Calculated properties

Q: What does DFT-PBEsol give for the (100) facet of Co4Fe5Ge in C2/m (film 23.0 angstroms in thickness)?
A: The work function φ is 4.48 eV.

Task: estimate the r²SCAN+SOC result for the (100) surface of Pd5Ni2 in I4/mmm (4.0 Å film).
Answer: work function φ 4.55 eV